In<sub>3</sub>Al<sub>2</sub>As<sub>4</sub>Sb in Imm2 by DFT-PBEsol → frequency of the lowest Γ-point optical mode (negative values denote imaginary frequencies) 38.82 1/cm
CoIn<sub>2</sub> in I4/mcm by MACE-MPA-0 (machine-learned potential) → frequency of the lowest Γ-point optical mode (negative values denote imaginary frequencies) 57.46 1/cm